First-principles data

Calculations on H$_2$O(ads) → OH(ads) + H(ads) on Ru(0001) at a PhEt precoverage of 1.3 nm⁻² (1.59 nm² cell, PhEt: ethylbenzene) with harmonic transition-state theory on r2SCAN+rVV10//rev-vdW-DF2 (remark: the same calculation in rev-vdW-DF2 missed its lab check on clean surfaces' barriers; any barrier to entering the layer is left out) yield a log10 of the reaction probability per collision from the gas (300 °C, if the layer doesn't block it) of -1.3.
With harmonic transition-state theory on optB88-vdW//rev-vdW-DF2, we obtain for the elementary step HI* + * → H* + I* on Mo(110) with 6.2 I/nm² pre-adsorbed (slab area 1.12 × 10⁻¹⁴ cm² per cell) (remark: the same calculation in rev-vdW-DF2 missed its lab check on clean surfaces' barriers; any barrier to entering the layer is left out) a log10 of the reaction probability per collision from the gas (300 °C, if the layer doesn't block it) of -0.6.
With harmonic transition-state theory on optB88-vdW//rev-vdW-DF2, we obtain for the reaction O2* → 2 O* on Rh(111) precovered with 1.9 (Cp) per nm² (1.57 nm² cell) (remark: the same calculation in rev-vdW-DF2 missed its lab check on clean surfaces' barriers; any barrier to entering the layer is left out) a log10 of the reaction probability per collision from the gas (300 °C, if the layer doesn't block it) of 0.0.
Calculations on the reaction Ir(EtCp)(cod)* → Ir(cyclo[CCH2CH2CHCHCH2CH2CH])(EtCp)* + H* on Ir(111) precovered with 3.7 NH per nm² (1.61 nm² cell, cod: 1,5-cyclooctadiene) with harmonic transition-state theory on RPBE//rev-vdW-DF2 (remark: the search may have missed a lower arrangement of the layer; any barrier to entering the layer is left out; may be too fast, as any rise to the separated fragments isn't counted) yield a log10 of the reaction probability per collision from the gas (300 °C, if the layer doesn't block it) of -19.4.